According to r2SCAN+rVV10, Ge2Ga2S5 [P-3m1] (-2.4% biaxial strain in the (0001) plane) has a calculated E_g of 0.00 eV.

According to PBEsol+DMFT, GaCoLaSi [Cmcm] has a largest lasting magnetic moment of any d shell in the paramagnetic regime of 0.184 Bohr magnetons, an instantaneous d-shell moment (maximum over sites) of 1.390 Bohr magnetons and a quasiparticle mass renormalisation of 1.208.

According to MACE-MPA-0 (machine-learned potential), Be2STe [I-42d] has a Hill-averaged shear modulus G_H of 46.17 GPa, a VRH-averaged elastic modulus E of 113.3 GPa, a C11 of 120.3 GPa, a C12 of 51.00 GPa, a C13 of 42.39 GPa and a C33 of 111.1 GPa.

According to DFT (r2SCAN), Pb5S2SeTe2 [C2/m] has a directional harmonic mean hole mass ⟨1/m_h*⟩⁻¹ of 0.163 mₑ.

According to DFT (r2SCAN), PdCuCoY4 [P2/m] has a bulk elastic modulus of 69 GPa.

According to hybrid DFT (HSE06), CdZnHgMgS4 [Cm] has a unit-cell edge length a of 13.39 Å, a unit-cell parameter b of 4.042 Å, a unit-cell edge length c of 7.019 Å, a density of 4.711 g/cc, an avg. NN distance r_NN of 2.426 Å and an angle β between the conventional lattice vectors a and c of 99.92 deg.

According to HISS, Nb6Fe7 [R-3m] (at 2 GPa) has a calculated E_g of 0.00 eV.

According to vdW-DF-C09, Zn3AuSr4 [Pmm2] ((001)-plane biaxial strain: -3%, cell clamped out of plane) has a near-Fermi-level density of states (DOS, window half-width ≈ 0.2 eV) of 0.712 states/eV per atom and a ⟨σ_∥⟩ (tension positive) of -3.068 GPa.